DFT results

aqueous conversion of [InCl3(OH)(H2O)2]⁻ (distorted octahedral, singlet) to [InCl3(OH)]⁻ (tetrahedral, singlet), water gained or lost referenced to the liquid | LC-ωPBE-D3(BJ)/SMD//B3LYP-D4 with no outer waters (remark: not checked against measurements) | standard Gibbs free energy change at 25 °C -26.7 kJ/mol
aqueous conversion of [Fe(HP2O7)(OH)(H2O)3]⁻ (octahedral, sextet, ligand bound by 2 phosphoryl O, protonated at phosphoryl O) to [Fe(H2P2O7)(OH)2(H2O)2]⁻ (octahedral, sextet, ligand bound by 2 phosphoryl O, protonated at phosphoryl O ×2), balanced by liquid water; ligand, in any protonation state: pyrophosphate | ωB97M-V/SMD//B3LYP-D4 with 12 explicit outer waters and a learned potential's vibrations (remark: not checked against measurements; unsure by about 10 kJ/mol) | standard Gibbs free energy change at 25 °C 4.0 kJ/mol
the aqueous conversion of [Ca(HO2)(OH)(H2O)5] (distorted pentagonal bipyramidal, singlet, ligand bound by 1 OH, protonated at coordinated O) to [Ca(HO2)(OH)(H2O)6] (square antiprismatic, singlet, ligand bound by 1 O, protonated at O), balanced by liquid water; ligand, in any protonation state: peroxide | PBE0-D3(BJ)/SMD//B3LYP-D4 with no outer waters (remark: not checked against measurements) | standard Gibbs free energy change at 25 °C 15.9 kJ/mol
the aqueous conversion of [Cd(C6H4O2)(H2O)3] (trigonal bipyramidal, singlet, ligand bound by 2 phenolic O) to [Cd(C6H5O2)(OH)(H2O)5] (pentagonal bipyramidal, singlet, ligand bound by 1 phenolic O, protonated at phenolic O), balanced by liquid water; ligand, in any protonation state: catecholate | ωB97M-V/SMD//B3LYP-D4 with 12 explicit outer waters and a learned potential's vibrations (remark: not checked against measurements; unsure by about 10 kJ/mol) | standard Gibbs free energy change at 25 °C 45.0 kJ/mol